First-principles data

Crystal	Symmetry	Case	Theory	Remark	Result
Ni2 P2 U1	I4/mmm, tetragonal	neutral Ni-on-P antisite defect, periodic cell with 25 atoms	r2SCAN	-	N(E) within ~0.4 eV of E<sub>F</sub> 0.825 states/eV per atom; spin polarization near the Fermi level 40.67 %; net spin magnetisation per cell 10.66 Bohr magnetons; largest local magnetic moment (spin contribution) 2.038 Bohr magnetons
TiSi<sub>4</sub>TaC<sub>6</sub>	#156	Ga<sub>Si</sub> (site 1 of 4), substitution level 1/16	PBEsol	-	N(E) within ~0.4 eV of E<sub>F</sub> 0.172 states/eV per atom
Sr2CuNi3Sb4	C222	Pt substituting for Ni (5-fold site), 1 in 9	HISS	-	N(E) within ~0.4 eV of E<sub>F</sub> 0.350 states/eV per atom
NiTa<sub>3</sub>	#223	V<sub>Ta</sub>[0], supercell size: 32 atoms	r2SCAN	-	N(E) within ~0.4 eV of E<sub>F</sub> 0.816 states/eV per atom
MoNbO<sub>4</sub>	#119	V<sub>Nb</sub>[0], supercell size: 30 atoms	r2SCAN	-	N(E) within ~0.4 eV of E<sub>F</sub> 0.380 states/eV per atom
Sn<sub>3</sub>Cu<sub>8</sub>Ag	#5	-	OFR2	doubtful	N(E) within ~0.4 eV of E<sub>F</sub> 0.262 states/eV per atom
MgHfPd2	Fm-3m	Mn substituting for Hf, 1 in 8	HSE06	-	N(E) within ~0.4 eV of E<sub>F</sub> 0.472 states/eV per atom; spin polarization near the Fermi level -2.10 %; net spin magnetisation per cell 4.721 Bohr magnetons; largest local magnetic moment (spin contribution) 4.616 Bohr magnetons
AgNiCo<sub>3</sub>Nb	#160	-	HSE06	-	N(E) within ~0.4 eV of E<sub>F</sub> 0.505 states/eV per atom; spin polarization near the Fermi level -36.48 %; largest local magnetic moment (spin contribution) 1.919 Bohr magnetons
Heusler GaNi<sub>2</sub>Nb	-	Ta<sub>Nb</sub>, substitution level 1/8	TM	-	N(E) within ~0.4 eV of E<sub>F</sub> 0.646 states/eV per atom
TaSe<sub>2</sub>	#187	-	LDA	-	N(E) within ~0.4 eV of E<sub>F</sub> 0.664 states/eV per atom
MgCrFe2B4	Pmmm	C substituting for B (3-fold site), 1 in 16	r2SCAN+rVV10	doubtful: the run may have ended in a false, metastable or unconverged electronic or spin state	N(E) within ~0.4 eV of E<sub>F</sub> 0.433 states/eV per atom; spin polarization near the Fermi level -5.09 %; net spin magnetisation per cell 19.49 Bohr magnetons
InCu<sub>2</sub>Au	#119	V<sub>In</sub>[0], supercell size: 36 atoms	HSE06	-	N(E) within ~0.4 eV of E<sub>F</sub> 0.241 states/eV per atom
Hf2ZrCr2N5	R-3m	neutral N vacancy (next to 6 Cr), 40-atom cell	PBEsol	-	N(E) within ~0.4 eV of E<sub>F</sub> 0.430 states/eV per atom; spin polarization near the Fermi level 11.50 %; net spin magnetisation per cell 17.09 Bohr magnetons; largest local magnetic moment (spin contribution) 2.138 Bohr magnetons
MgBa<sub>8</sub>	#139	-	r2SCAN	-	N(E) within ~0.4 eV of E<sub>F</sub> 1.375 states/eV per atom
La<sub>2</sub>Sb	#62	-	vdW-DF3-opt2	-	N(E) within ~0.4 eV of E<sub>F</sub> 1.102 states/eV per atom
ThOsSi3	I4mm	-	PBEsol	-	N(E) within ~0.4 eV of E<sub>F</sub> 0.386 states/eV per atom
Pt<sub>2</sub>CoFe<sub>9</sub>	#123	-	TM	-	N(E) within ~0.4 eV of E<sub>F</sub> 0.680 states/eV per atom; spin polarization near the Fermi level -44.27 %; largest local magnetic moment (spin contribution) 2.820 Bohr magnetons
Cu<sub>12</sub>Ca	#12	V<sub>Cu</sub>[0] (site 1 of 3), supercell size: 26 atoms	PBEsol	-	N(E) within ~0.4 eV of E<sub>F</sub> 0.319 states/eV per atom
Pt<sub>12</sub>NbTi<sub>3</sub>	#123	-	PBEsol	-	N(E) within ~0.4 eV of E<sub>F</sub> 0.987 states/eV per atom
GaTi<sub>2</sub>	#63	Hf<sub>Ti</sub> (next to 6 Ga and 6 Ti), 12.5% Hf doping	r2SCAN	-	N(E) within ~0.4 eV of E<sub>F</sub> 0.883 states/eV per atom
GaV<sub>4</sub>MgC<sub>2</sub>	#187	v<sub>C</sub>[0], supercell size: 32 atoms	HSE12s	-	N(E) within ~0.4 eV of E<sub>F</sub> 0.528 states/eV per atom
In6As5Sb	P-1	-	PBEsol	-	N(E) within ~0.4 eV of E<sub>F</sub> 0.476 states/eV per atom
Al<sub>12</sub>Mo<sub>2</sub>TiTa	#139	Ta<sub>Mo</sub>[0], supercell size: 32 atoms	r2SCAN	-	N(E) within ~0.4 eV of E<sub>F</sub> 0.253 states/eV per atom
Au<sub>4</sub>MgSr<sub>2</sub>Si<sub>3</sub>	#115	V<sub>Mg</sub>[0], supercell size: 40 atoms	MS-B86bl	-	N(E) within ~0.4 eV of E<sub>F</sub> 0.366 states/eV per atom